DFT results

BeZnSe2 (space group Pmc21) was studied in r2SCAN+D3(BJ) (remark: doubtful: it includes the strain energy of another functional's geometry), where its ΔE relative to Pmn21 equals 3.39 meV/atom.
ordered Zr0.5Ti0.5Si (space group P21/m) was studied in LDA (remark: doubtful: it includes the strain energy of another functional's geometry), where its ΔE relative to Pmn21 equals 16.35 meV/atom.